Computed values

## MnP-type PtSi(111)
r2SCAN+rVV10 results
surface energy: 1.64 J/m²

## MgSbS₂Cl(001) in C2/m
r2SCAN+rVV10 results
surface energy: 0.32 J/m²

## rocksalt SnAs(111)
r²SCAN results
surface energy: 0.30 J/m²

## Y₂Bi₂O(20-1) in C2/m
r2SCAN+rVV10 results
surface energy: 0.64 J/m²